{"compound": "ordered Hf0.5Zr0.5O2", "space_group": "Pc, No. 7", "system": "Ti–Ga complex (TiHf–GaHf), polar orthorhombic phase, Hf and Zr in alternate (001) planes, charge 0, spin 1/2, about C1 symmetry, nucleus: O with 1 Hf at 2.10 Å, 1 O at 2.17 Å, 1 Ti at 2.17 Å and 1 Zr at 2.22 Å, 2.17 Å from the atom with the most spin", "method": "PBEsol on HSE06 geometries", "remark": "a lower, rearranged state exists", "isotropic ¹⁷O HFCC [MHz]": -50.0, "axial component of the ¹⁷O hyperfine tensor, (A∥ − A_iso)/2 [MHz]": -67.2, "nuclear quadrupole coupling constant of ¹⁷O [MHz]": -5.76, "net unpaired spin inside the atomic Voronoi polyhedron [electrons]": 0.433}
{"compound": "Cu", "space_group": "Fm-3m", "system": "solute Zn on the (111) surface, unreconstructed, with the A step (close-packed, with a square microfacet), on the vicinal (557) surface with terraces 12.4 Å wide, one Zn per 7.6 Å of step, relative to Zn in place of a top-layer Cu atom in the terrace's middle", "method": "RPBE on rescaled PBEsol geometries", "remark": "not checked against measurements", "site energy E_site of an impurity substituting for a host Cu atom in the step-edge row [eV]": -0.04, "E_site (solute replacing top-layer Cu at the step foot) [eV]": 0.08, "site energy E_site as an adatom attached to the step edge (bulk reference for the extra host Cu atom) [eV]": 0.08, "terrace adatom site energy E_site (bulk reference for the extra host Cu atom) [eV]": 0.49}
{"compound": "otherwise H-covered Si(110)", "system": "reaction SiHCl3(g) → SiCl3* + H* (dissociative adsorption) at two top atoms that face each other across a trough (bare Si and bare Si), 1.25 nm² cell", "method": "transition-state theory on HSE06-D3(BJ)//r2SCAN+rVV10", "remark": "r2SCAN+rVV10 missed its lab check on barriers", "common logarithm of the barrier-crossing frequency per free site, in s⁻¹, from the gas at 1 Torr and 400 °C": 3.7, "common logarithm of the barrier-crossing frequency per free site, in s⁻¹, from the gas at 1 Torr and 600 °C": 3.4, "common logarithm of the barrier-crossing frequency per free site, in s⁻¹, from the gas at 1 Torr and 800 °C": 3.2, "common logarithm of the barrier-crossing frequency per free site, in s⁻¹, from the gas at 1 Torr and 1000 °C": 3.2, "log10 k (s⁻¹) for barrier crossing from the adsorbed state, 400 °C": 11.1, "log10 k (s⁻¹) for barrier crossing from the adsorbed state, 600 °C": 11.4}
{"compound": "H transfer from adsorbed CH3CH(CH3)OH to the surface, leaving adsorbed CH3C(CH3)OH, on Rh(111) already bearing 1.9 MeCp ligands per square nanometer", "system": "1.57 nm² cell", "method": "harmonic transition-state theory on r2SCAN+rVV10//rev-vdW-DF2", "remark": "the same calculation in rev-vdW-DF2 missed its lab check on clean surfaces' barriers; the slab's lower magnetic state isn't used; may be too fast, as any rise to the separated fragments isn't counted", "log10 k_fwd (s⁻¹) at 200 °C": 6.1, "log10 k_fwd (s⁻¹) at 300 °C": 7.3, "log10 k_fwd (s⁻¹) at 400 °C": 8.2}
{"compound": "clean monoclinic ZrO2(001)", "system": "ordered monolayer of the thiol C6H6S (R-SH → RS* + H*, R = phenyl, H* on a surface anion), 2.48 molecules per nm², 2 per cell", "method": "rev-vdW-DF2", "remark": "not checked against measurements; the surface may rebuild to a lower form", "reaction energy per molecule relative to the uncoated surface and gas-phase molecules (negative = favorable) [eV]": -1.75, "grafting energy per unit area from the vapour onto the ungrafted surface (negative = favourable) [eV/nm²]": -4.4}
{"compound": "aqueous cleavage of the Ge-Ge bond of GeH3-GeH3 (a cluster model of germanium) by water (helped by NH3)", "system": "3 further explicit waters, etchant at 1 mol/L, direct path with no adduct", "method": "ωB97M-V/SMD//B3LYP-D4", "remark": "this method missed its lab check; ωB97M-V's barriers for Ge and SiGe are far above those from measured etch rates", "gas-phase electronic energy term in the Gibbs free energy barrier ΔG‡ at 25 °C [kJ mol⁻¹]": 98.9, "implicit-solvent correction to the activation free energy at 25 °C [kJ mol⁻¹]": -2.8, "ZPE contribution to ΔG‡ at 25 °C [kJ mol⁻¹]": -7.3, "finite-temperature enthalpy correction to the Gibbs free energy barrier (without ZPVE) at 25 °C [kJ mol⁻¹]": -0.8, "ΔG‡ − ΔH‡ at 25 °C (entropic term, −TΔS‡) [kJ mol⁻¹]": 51.0}
{"compound": "bare GaAs(110)", "system": "band of the antisymmetric deformation of CH3 bonded to N (3 modes per cell) at the reacting site after the step SiMe3(NMe2) → SiMe3* + NMe2*, 1.4 nm² cell", "method": "r2SCAN+rVV10", "remark": "not checked against measurements; the product may have lower forms", "IR intensity per cell with the field normal to the surface [km/mol]": 2.4}
{"compound": "Rh in place of one Ti atom 0.4 Å below the Si/Ti-terminated TiSi(210) surface", "system": "axes b < c < a", "method": "BEEF-vdW on rescaled rev-vdW-DF2 geometries", "remark": "the same calculation in rev-vdW-DF2 missed its lab check on pure metals", "substitutional formation energy E_form (Rh supplied by solid rhodium, Ti removed to solid titanium) [eV]": -0.13, "energy of the impurity at this site relative to the same kind of site 5.1 Å deep (negative means more stable here) [eV]": -1.26}
{"compound": "zinc-blende Si0.5Ge0.5", "system": "Tc substituting for Si (TcSi), an ordered alloy, charge 0, spin 1/2, about D2d symmetry, nucleus: Si with 4 Ge at 2.40 Å, 7.84 Å from the atom with the most spin, mean of 4 alike", "method": "HSE06", "remark": "the isotropic part lacks core polarization", "weakest principal silicon-29 hyperfine coupling [MHz]": -0.72, "²⁹Si A-tensor principal component of second-largest magnitude [MHz]": -0.88, "²⁹Si principal hyperfine coupling constant of largest magnitude [MHz]": -1.16}
{"compound": "layered hexagonal (held flat) AlN with Mg on 8.33% of the cation sites and Si on 8.33% of the cation sites", "system": "clamped to the wurtzite phase's (0001) plane at +3% biaxial strain, one quasi-random Al40Mg4Si4N48 cell", "method": "PBEsol", "remark": "not checked against measurements", "relative energy with respect to the wurtzite film [meV per formula unit]": 178.3}
{"compound": "monoclinic HfO2", "space_group": "P21/c, No. 14", "system": "oxygen–hafnium divacancy (VO–VHf), on the O site with 3 Hf neighbours at a mean 2.08 Å, net spin 0 μB at charge -2 and 1 μB at charge -3, in a metastable form at charge -2", "method": "DD-r2SCAN", "remark": "the host also self-traps holes; such values missed their lab check", "vertical emission energy for recombination of a valence band hole with the defect in charge state -3 [eV]": 4.12, "optical ionization energy (vertical) for hole detrapping from charge -2 [eV]": 6.54}
{"compound": "the reaction C2H5* → CH3* + CH2* on Al/Cu-terminated η2-CuAl(001) (axes b < c < a)", "method": "r2SCAN+rVV10//rev-vdW-DF2", "remark": "the same calculation in rev-vdW-DF2 missed its lab check", "activation barrier relative to the adsorbed reactant [eV]": 2.35}
{"compound": "rhombohedral LaAlO3", "system": "N interstitial defect (N(i))", "method": "HSE06", "remark": "a lower state may be missing; this method missed its lab check on levels", "zero-phonon line for electron capture in charge state 0 [eV]": 2.81, "reorganization energy for electron capture by the q = 0 defect [eV]": 1.23, "average phonon energy for electron capture in charge state 0 [meV]": 90, "lower bound on the HR factor for electron capture at charge 0": 13.6, "classical NMP barrier (e⁻ capture, initial charge state 0) [eV]": 0.51, "PL peak position for radiative electron capture by the 0 charge state [eV]": 1.58}
{"compound": "beta-Si3N4", "system": "H–vacancy complex (H(i)–Vac(Si)), net spin 1 μB at charge -2 and 0 μB at charge -3", "method": "HSE06", "remark": "one charge is never the lowest (negative U); such values missed their lab check", "reorganization energy in charge state -2, from the optimized geometry of charge state -3 [eV]": 0.67, "S (q = -2, from the q = -3 geometry)": 10, "effective phonon energy ħΩ in charge state -2, along the -2/-3 configuration coordinate [meV]": 53, "reorganization energy in charge state -3, from the optimized geometry of charge state -2 [eV]": 0.88, "S (q = -3, from the q = -2 geometry)": 13, "effective phonon energy ħΩ in charge state -3, along the -2/-3 configuration coordinate [meV]": 58}
{"compound": "the aqueous oxidation of the Ge-Si bond of GeH(OH)2-SiH3 (a cluster model of SiGe) by H2O2 with F⁻", "system": "3 further explicit waters, etchant at 1 mol/L, its parts already together, an alternative to the lowest path found, multistep oxidation", "method": "ωB97M-V/C-PCM//B3LYP-D4", "remark": "this method missed its lab check; rough, as a constrained structure stands in for a saddle; ωB97M-V's barriers for Ge and SiGe are far above those from measured etch rates", "Gibbs free energy barrier at 25 °C (largest rise from the reactants or any preceding minimum) [kJ mol⁻¹]": 66.1}
{"compound": "shorted parallel-plate capacitor made of (0001)-oriented WZ Al0.67Sc0.33N and (111)-oriented, titanium-terminated TiN electrodes", "system": "8 cation planes thick, ordered alloy with zigzag chains of the rarer cation, rock-salt TiN strained to fit the film, single domain, with Al in place of the metal of the electrode's first plane at its top interface, polarized away from the top interface, planes counted from the interface that the polarization points away from", "method": "r2SCAN+rVV10", "remark": "not checked against measurements; the electrode is strained by up to 5.6%; an interface reacted", "N(EF) in cation plane 1 [per eV per cation]": 0.021, "N(EF) in cation plane 2 [per eV per cation]": 0.010, "N(EF) in cation plane 3 [per eV per cation]": 0.00094, "N(EF) in cation plane 4 [per eV per cation]": 0.00021, "N(EF) in cation plane 5 [per eV per cation]": 0.00033, "N(EF) in cation plane 6 [per eV per cation]": 0.0016}
{"compound": "amorphous indium-zinc oxide (1:5 In:Zn)", "system": "Zn atom (bonded to 4 O at 1.96 to 2.03 Å), defect-free, quenched sample 3", "method": "LAK on r2SCAN geometries", "remark": "such values missed their lab check; a learned potential made the glass", "electric quadrupole interaction constant C_Q(⁶⁷Zn) [MHz]": 10.9}
{"compound": "O vacancy with 2 N in place of 2 O beside it near the interface of orthorhombic Hf0.5Zr0.5O2(100) on amorphous SiO2", "system": "0.3 Å into the orthorhombic Hf0.5Zr0.5O2 from interface 1", "method": "HSE06", "remark": "one site in one model; the defect moves or rebonds away from this site", "net magnetic moment (spin only) in charge state +5 [μB]": 1, "largest atomic Hirshfeld spin population, on N, charge state +5 [μB]": 0.51}
{"compound": "zinc-blende ZnS(110) with 1 ML H2S relative to surface Zn, 1/3 ML of it dissociated into SH and H", "system": "reaction S-H* + TiCl4 → S-TiCl3* + HCl (first ligand exchange), 1.22 nm² cell", "method": "r2SCAN+rVV10", "remark": "this method missed its lab check on barriers; the reference surface relaxed to a lower form", "Ea from the adsorbed state [eV]": 0.72, "transition state energy with respect to the isolated reactants [eV]": 0.09, "reverse activation energy from the adsorbed products [eV]": 0.32, "overall barrier height, largest energy difference between any state and a later, higher one, counting desorption [eV]": 0.77}
{"compound": "4H-SiC", "space_group": "P63mc", "system": "Er on Si's site, 4H polytype, quasi-cubic (k) Si site, charge +1, 2 unpaired electrons, no free-carrier scattering, 1e20 defects/cm³, 300 K, relaxation-time approximation", "method": "r2SCAN + T-matrix and Boltzmann transport", "remark": "this method missed its lab check on dopants that give free carriers; the defect's scattering is probably a little low; leaves out scattering by the defect's spin or reorientation; rough, as its electronic state depends on the k-points; sensitive to a small gap between the defect's levels", "upper cutoff frequency for 50% of the cumulative phonon thermal conductivity [THz]": 5.6, "cutoff phonon mean free path for 50% accumulation of κ_lat [nm]": 100}
{"compound": "cubic CoSi2", "space_group": "Fm-3m, No. 225", "system": "random substitution of cobalt by iridium, 2.9 per 100 lattice sites, or 9% of the Co sites", "method": "PBEsol", "d_min(Ir–Ir) [Å]": 3.77, "minimum Ir–Co nearest-neighbor distance [Å]": 3.74, "minimum Ir–Si nearest-neighbor distance [Å]": 2.41, "d_min(Co–Co) [Å]": 3.69, "minimum Co–Si nearest-neighbor distance [Å]": 2.27, "d_min(Si–Si) [Å]": 2.50}
{"compound": "NO-on-Se defect in unsupported monolayer InSe", "method": "HSE06", "highest stable charge state [e]": 1, "lower end of the range of stable charges [e]": -1}
{"compound": "reaction RuH2* + H* → RuH* + H2* on the Al/Ru-terminated RuAl(110) surface", "method": "optB88-vdW//rev-vdW-DF2", "remark": "the same calculation in rev-vdW-DF2 missed its lab check; probably too high; only an estimate, as no saddle converged", "transition-state energy relative to the separately adsorbed reactants [eV]": 1.38}
{"compound": "aqueous cleavage of the Si-O bond of SiF3-OAl(OH)3⁻ (a cluster model of a silicate of Al) by water (helped by H3PO4)", "system": "3 further explicit waters, etchant at 1 mol/L, an alternative to the lowest path found, associative path", "method": "ωB97M-V/C-PCM//B3LYP-D4", "remark": "this method missed its lab check; the metal has fewer neighbors than in many solids, so may react far more easily than its film; the metal may hold too few waters; forms with a further bridge, which can be much lower, were left out", "Gibbs free energy barrier at 25 °C (largest rise from the reactants or any preceding minimum) [kJ mol⁻¹]": 58.5}